Crystal & Symmetry & System & Functional & Calculated band gap [eV] \\
\hline
ordered Ga₂.₅Al₀.₅N₂As & No. 156 & on the lattice of Ga5AlN4P2 & HSE & 0.00 \\